formula; symmetry; system; method; remark; ²⁷Al isotropic hyperfine coupling constant [MHz]; ²⁷Al dipolar hyperfine coupling b (A_∥ = a_iso + 2b) [MHz]
wurtzite AlN; P63mc; Mg on Al's site next to Zr on Al's site, charge -1, spin 1/2, about Cs symmetry, nucleus: Al with 4 N at 1.84 to 1.90 Å, 3.25 Å from the atom with the most spin, mean of 2 alike; HSE06; the isotropic part lacks core polarization; 14.4; 1.19